Sn3GaMg4Ba2 in P-4m2, no. 115, uniaxial strain ∥ [001]: +0.5% by PET-OMat-S (machine-learned potential) → average volume per atom 29.1 Å³/atom
Co2Ni5SiGe3 in P3m1, no. 156 by DFT (LDA) (remark: doubtful: it includes the strain energy of another functional's geometry) → heat of formation -0.33 eV atom⁻¹
WMoSSe3 in Pm, -1.6% uniaxial strain along [010] by PBE0@PBE → calculated band-gap energy 2.03 eV
Cu2NbVO6 in R3, -4.5% uniaxial strain along [0001], other dimensions held by DFT-PBEsol → strain-induced change in total energy 14.81 meV atom⁻¹, axial stress under uniaxial loading (tensile positive) -9.505 GPa
β-quartz GeO2 in P6222 by GW (G0W0@HSE06) → calculated band-gap energy 7.17 eV; vs experimental value: GeO2 (rutile, P42/mnm): band gap 4.68 eV
Al2NiRu4W in R-3m, no. 166 by DFT-r2SCAN → heat of formation -0.37 eV atom⁻¹
C14 Cr2Ti in P63/mmc, no. 194, biaxial ε∥ = -2%, (0001) plane by optB88-vdW → electronic density of states near the Fermi level (within about 0.4 eV) 0.856 states/eV per atom
MoWC in Pca21, no. 29, uniaxial strain ∥ [001]: +1.6% by optB88-vdW → calculated band-gap energy 0.00 eV
AuNi3 in P63/mmc, no. 194, cell parameters taken from Ni3In by HSEsol → electronic density of states near the Fermi level (within about 0.2 eV) 0.310 states/eV per atom, electron spin polarization in an energy window around EF -38.84 %, highest spin moment of any atom 0.840 Bohr magnetons
Zn4Lu3Si2 in P-62m, no. 189 by PET-OMAD-S (machine-learned potential) → heat of formation -0.58 eV atom⁻¹
Ni3CoZr2Ge3 in Amm2, no. 38 by r2SCAN+SOC → average volume per atom 14.2 Å³/atom
Sc2LiNaS4 in P3m1, no. 156, biaxial ε∥ = -1.5%, (0001) plane by DFT-PBEsol → average volume per atom 18.3 Å³/atom
PtNiO4 in P-3m1, no. 164 by r2SCAN+SOC → reciprocal of the direction-averaged inverse hole effective mass 2.718 m0
Mn2WB4 in Immm, no. 71 by DFT-PBEsol → longest W–neighbour distance in the first coordination sphere 2.439 Å
AgNbSi2 in P4/nmm, no. 129 by DFT-r2SCAN → average volume per atom 15.6 Å³/atom
SnVGe in P3112, no. 151 by DFT-PBEsol → magnetic moment 0.09 μB/atom